Calculated properties

With r2SCAN+rVV10, we obtain for the reaction Al* + 3 F* + NH3(g) → AlF2(NH2)(g) + HF(g) at the added Al atom (originally bonded to 5 F) on α-AlF₃(011̄2) with one extra AlF₃ formula unit (1.92 nm² surface cell) (remark: this method missed its lab check on which materials etch) an overall reaction energy per atom removed of 4.37 eV.

Calculations on the reaction Hf* + 4 F* + 3 SiH4(g) → HfH3F(g) + 3 SiH3F(g) at the added Hf atom (originally bonded to 6 F) on HfF₄(100) with one added HfF₄ unit (1.52 nm² surface cell) with rev-vdW-DF2//r2SCAN+rVV10 (remark: r2SCAN+rVV10 missed its lab check on which materials etch) yield an overall reaction energy per atom removed of 4.91 eV.

With RPBE//r2SCAN+rVV10, we obtain for the etch reaction CuCl(s) + en(g) → CuCl(en)(g) (en = ethylenediamine) of bulk crystalline CuCl [F-43m] (remark: only r2SCAN+rVV10 has a lab check's verdict) an overall reaction energy per atom removed of -0.23 eV.

Calculations on the etch reaction Fe(s) + 2 HCl(g) + 2 pyridine(g) → FeCl2(py)2(g) + H2(g) (py = pyridine) of Fe(s) [Im-3m] with rev-vdW-DF2//r2SCAN+rVV10 (remark: only r2SCAN+rVV10 has a lab check's verdict) yield an overall reaction energy per atom removed of -1.42 eV.